ZrCoRhSn (space group F-43m); r2SCAN; interband part of Im ε(ω) at a photon energy of 3 eV: 18; interband part of Im ε(ω) at a photon energy of 5 eV: 12